First-principles data

TiCuSb in P6_3/mmc, (11-20)-oriented surface, 9.0 Å thick film by GGA-PBE -> specific surface energy 0.74 J m⁻²
Co2C in Pnnm, (100)-oriented surface, 4.3 Å thick film by DFT-LDA -> magnetic moment per atom 0.39 μB per atom
In2CO in P3m1 by r²SCAN (remark: doubtful) -> DOS within ~0.4 eV of EF 0.153 states/eV per atom
Ge3Si3N8 in Pm by GGA-PBEsol -> mean Ge–neighbor distance (4 nearest neighbors) 1.829 Å
Ga10SbP7As2 in Pm by PET-MAD-S 1.6 (machine-learned potential) -> Voigt–Reuss–Hill shear modulus 44.65 GPa, Young's modulus (Voigt–Reuss–Hill average) 110.8 GPa, highest Γ-point phonon frequency of the simulation cell 377.3 1/cm, excess enthalpy over a mechanical mixture of R3m Ga5P4As and R3m Ga5Sb4As 22.67 meV/atom
La2YAlO6 in R-3 by GGA-PBE -> elastic tensor component C13 81.49 GPa, elastic tensor component C33 236.0 GPa, elastic tensor component C44 40.65 GPa, isotropic Poisson ratio (VRH) 0.338
TeSe in C2 by GGA-PBEsol -> formation energy -0.02 eV/atom
alpha-Sr2CrO4, (001)-oriented surface, 18.8 Å thick film by r²SCAN -> specific surface energy 0.70 J m⁻²